Simulation summary

compound  system  method  remark  result
WCl5 on TiN(111) with surface NH groups at full coverage in the next nitrogen lattice positions  adsorbed as the whole molecule, 1.08 per square nanometre  r²SCAN+rVV10  not checked against measurements; an idealized termination  binding energy to the surface (negative if bound) -1.80 eV
acetic acid adsorbed on bare cubic TaN(100), distorted  adsorbed as the whole molecule, 0.65 per square nanometre  RPA@PBEsol//r²SCAN+rVV10  not checked against measurements; the thin slab distorts; the surface is metastable, as it has a lower form; at best metastable, as a reacted form is lower in r2SCAN+rVV10  binding energy to the surface (negative if bound) -1.70 eV
aniline adsorbed on Si(111), with one H on each top Si atom  adsorbed as the whole molecule, 0.87 per square nanometre  RPA+rSE@PBEsol//r²SCAN+rVV10  not checked against measurements  binding energy to the surface (negative if bound) -0.38 eV
Ti(NMe2)4 adsorbed on bare Ti(0001)  adsorbed as the whole molecule, 0.84 per square nanometre  r²SCAN+rVV10  this method missed its lab check; the slab's magnetism is unchecked; the slab's magnetism is probably much exaggerated; at best metastable, as a reacted form is lower in r2SCAN+rVV10  binding energy to the surface (negative if bound) -2.57 eV
AlH3_ads on iridium (111)  -  r²SCAN+rVV10//rev-vdW-DF2  the same calculation in rev-vdW-DF2 missed its lab check; a bond is so stretched that an adsorbate may be little more than its pieces  ΔE_ads (negative for stable adsorption) -4.87 eV; ΔE_form with Al(s) and H2(g) as reference states -3.33 eV
NH3(ads) on CH2CHCH2-precovered Rh(111) with a CH2CHCH2 areal density of 2.0 × 10^14 cm⁻²  supercell area of 1.01 nm²  optB88-vdW//rev-vdW-DF2  the same calculation in rev-vdW-DF2 missed its lab check on clean surfaces  ΔE_ads (negative for stable adsorption) -0.91 eV; weakening of adsorption relative to the clean surface (positive if weaker) 0.22 eV
AlMe2Cl adsorbed on bare NiSi(010), in the setting Pnma, whose b is the shortest axis  adsorbed as the whole molecule, 0.89 per square nanometre  RPA@PBEsol//r²SCAN+rVV10  not checked against measurements; the thin slab distorts; counts from the monomer, though the vapour can be largely dimers; the surface is metastable, as it has a lower form; at best metastable, as a reacted form is lower in r2SCAN+rVV10  binding energy to the surface (negative if bound) -1.36 eV
Br adatom on clean Cu(111)  coverage of 1.14 × 10¹⁴ cm⁻²  r²SCAN+rVV10  this method missed its lab check  binding energy to the surface (negative if bound) -3.32 eV; adsorption energy E_ads, with ½ E(Br2) as the adsorbate reference -2.15 eV